Simulation summary

Formula & Space group & System & Functional & N(E) within ~0.4 eV of E$_{F}$ [states/eV per atom] \\
\hline
tetragonal CaLa$_{9}$Y$_{2}$ & P4/mmm, No. 123 & $\mathrm{V_{La}}$[0] (site 4 of 4), periodic cell with 24 atoms & WC & 1.586 \\
cubic Mo$_{3}$Ni & Pm-3n, No. 223 & - & DFT-r2SCAN & 1.054 \\
ScNi2Cu4 & I4/mmm & Ta substituting for Sc, 1 in 4 & mBEEF & 0.655 \\
tetragonal Ti$_{2}$TaGe$_{2}$ & P4/mbm, No. 127 & - & vdW-DF & 0.518 \\